At the r2SCAN level, interstitial H in loosely packed, low-density amorphous InGaZnO4 (5.24 g/cm³) (charge -1, H coordinated by In at 1.83 Å and Zn at 2.01 Å, nearest-neighbour O of H at 2.55 Å) (remark: a learned potential made the glass; this method's wavenumbers just missed their lab check) shows a highest harmonic wavenumber of H of 1409 cm⁻¹ and a Bader charge of H of -0.45 e.